FeCu2Ga4 (space group I4/mmm), -3% biaxial strain in the (100) plane | DFT (PBEsol) | electronic DOS in a window of about ±0.2 eV centered on the Fermi energy 0.483 states/eV per atom | elastic strain energy 21.26 meV/atom | average in-plane stress (tensile positive) -8.700 GPa
VTiCN (space group R3m), at 5 GPa | DFT (PBEsol) | electronic DOS in a window of about ±0.2 eV centered on the Fermi energy 0.399 states/eV per atom | Fermi-surface average of v_F 4.502 10⁵ m/s
HfMo2Si6 (space group C222) | DFT (PBEsol) (remark: doubtful: the average over energy may be far from the value at the Fermi level itself, and can even change the other way) | electronic DOS in a window of about ±0.2 eV centered on the Fermi energy 0.287 states/eV per atom
WCo3Al2 (space group P4/mmm), -1.5% biaxial strain in the (001) plane | MS-PBEl | electronic DOS in a window of about ±0.2 eV centered on the Fermi energy 0.387 states/eV per atom | elastic strain energy 7.511 meV/atom | average in-plane stress (tensile positive) -6.589 GPa
Sc3NiIn2 (space group P4/mmm) | r2SCAN meta-GGA | electronic DOS in a window of about ±0.2 eV centered on the Fermi energy 0.525 states/eV per atom | near-E_F spin polarization 11.62 % | maximum local spin moment 0.415 Bohr magnetons | isotropically averaged Drude plasma energy 4.286 eV | basal-plane Drude plasma energy ħω_p 4.457 eV | ħω_p,c 3.923 eV
fluorite-type PtGa2 (space group Fm-3m) | MS-B86bl | electronic DOS in a window of about ±0.2 eV centered on the Fermi energy 0.369 states/eV per atom | Fermi-surface average of v_F 10.86 10⁵ m/s | isotropically averaged Drude plasma energy 8.324 eV | ⟨ρλ⟩ (orientational average) 8.099 10⁻¹⁶ Ω m²
AuAsTe4 (space group C2/m), +1.5% uniaxial strain along [100] | DFT (PBEsol) | electronic DOS in a window of about ±0.2 eV centered on the Fermi energy 0.503 states/eV per atom | elastic strain energy 0.707 meV/atom | uniaxial stress (tension positive) 0.592 GPa
Ti2BP (space group P63/mmc) | DFT (PBEsol) | electronic DOS in a window of about ±0.2 eV centered on the Fermi energy 0.312 states/eV per atom | Hill-averaged shear modulus G_H 105.0 GPa | isotropic Young's modulus in the Voigt–Reuss–Hill (VRH) scheme 261.0 GPa | second-order elastic constant C11 253.4 GPa | second-order elastic constant C12 102.5 GPa | second-order elastic constant C13 124.2 GPa
MgPtPd2 (space group P4/mmm), -1% biaxial strain in the (001) plane | HSE12s | electronic DOS in a window of about ±0.2 eV centered on the Fermi energy 0.619 states/eV per atom | Fermi-surface average of v_F 5.108 10⁵ m/s | elastic strain energy 1.151 meV/atom | average in-plane stress (tensile positive) -1.354 GPa
Ta2Nb2Ru (space group I4/mmm) | HSE06 hybrid DFT | electronic DOS in a window of about ±0.2 eV centered on the Fermi energy 0.466 states/eV per atom
MoPt2Cu (space group P4/mmm) | HSE06 hybrid DFT | electronic DOS in a window of about ±0.2 eV centered on the Fermi energy 0.403 states/eV per atom | Fermi-surface average of v_F 6.768 10⁵ m/s | Hill-averaged shear modulus G_H 116.8 GPa | isotropic Young's modulus in the Voigt–Reuss–Hill (VRH) scheme 300.8 GPa | second-order elastic constant C11 453.8 GPa | second-order elastic constant C12 97.02 GPa
B2 LuZn (space group Pm-3m) | DFT-LDA | electronic DOS in a window of about ±0.2 eV centered on the Fermi energy 0.877 states/eV per atom | Fermi-surface average of v_F 3.877 10⁵ m/s
ScHf4Cu (space group P4/mmm) | HSE03 | electronic DOS in a window of about ±0.2 eV centered on the Fermi energy 0.705 states/eV per atom
IrPdIn (space group C2/m) | DFT-LDA | electronic DOS in a window of about ±0.2 eV centered on the Fermi energy 0.797 states/eV per atom
Hf2ZrCN2 (space group I4mm) | MS2 | electronic DOS in a window of about ±0.2 eV centered on the Fermi energy 0.238 states/eV per atom
Ta2GaGe (space group R3m) | HSE06 hybrid DFT | electronic DOS in a window of about ±0.2 eV centered on the Fermi energy 0.501 states/eV per atom | Fermi-surface average of v_F 6.117 10⁵ m/s